Calculated properties

Formula & Symmetry & Case & Functional & Remark & Result \\
\hline
rhombohedral WLu6O12 & R-3 & - & BEEF-vdW & - & ΔEf -3.36 eV per atom \\
tetragonal Mn2C & I4/mcm & - & PET-OMat-S (machine-learned potential) & - & frequency of the lowest Γ-point optical mode (negative values denote imaginary frequencies) 42.75 cm-1 \\
tetragonal ZnNbTiHf & P4mm & - & DFT (PBEsol) & - & atomic volume 17.2 Å³ per atom \\
tetragonal ordered AlAs0.8Sb0.2 & I-4m2 & - & DFT (PBEsol) & - & ΔEf -0.35 eV per atom \\
Al2Ga2TiO8 & C2/m & - & HSE06 hybrid DFT & - & ΔEf -2.69 eV per atom \\
K2NiF4-type Ca2SiO4 & - & uniaxial [110] strain of +2.4%, laterally clamped & r2SCAN meta-GGA & - & average nearest-neighbor distance 1.952 Å; min. O–1NN distance 1.801 Å; longest O bond length in the first coordination shell 1.805 Å \\
BaPdSiGe2 & I4mm & +3% biaxial strain in the (100) plane, other dimensions held & HSE06 hybrid DFT & - & frequency of the lowest Γ-point optical mode (negative values denote imaginary frequencies) 91.72 cm-1 \\
monoclinic KO3 & P21 & - & HSE12 & doubtful: differences from other cells or methods may come from unequal k-meshes, smearings or other settings; without LO-TO splitting & ω_max(Γ) 1170 cm-1 \\
cubic TaAlBa2O6 & Fm-3m & under 2 GPa & DFT (PBEsol) & - & frequency of the lowest Γ-point optical mode (negative values denote imaginary frequencies) 137.8 cm-1; mean electronic dielectric constant ε∞ 4.722; mean long-wavelength refractive index 2.173; birefringence (ne − no) 0.000 \\
orthorhombic Ga3Al2N3O3 & Pmm2 & - & DFT-LDA & - & average electron effective mass 0.29 m0 \\
orthorhombic GaZr3 & Pmmn & - & r²SCAN+SOC & - & density of states within about 0.2 eV of the Fermi energy 0.835 states/eV per atom \\
orthorhombic InCuSSe & I212121 & - & DFT (PBEsol) & - & unit-cell edge length a 5.611 Å; cell parameter along the b axis 5.622 Å; unit cell dimension c 11.34 Å; density 5.376 g/cm³; average nearest-neighbor distance 2.363 Å \\
monoclinic Pt2Ti2S3Se5 & Pm & - & rVV10 & - & density of states within about 0.4 eV of the Fermi energy 0.313 states/eV per atom \\
TaRhSn & F-43m & - & DFT (PBEsol) & without LO-TO splitting & ω_max(Γ) 225 cm-1 \\
trigonal Sn2Ge9Pb & P3m1 & - & SevenNet-0 (machine-learned potential) & - & ΔEf 0.08 eV per atom \\
trigonal SnPtTe3S & P3m1 & +0.5% [11-20] uniaxial strain & rev-vdW-DF2 & - & calculated band-gap energy 0.00 eV \\